Simulation summary

Task: estimate the MACE-MPA-0 (machine-learned potential) result for ZrZn₃ (space group Pm-3m).
Answer: volume 17 Å³ per atom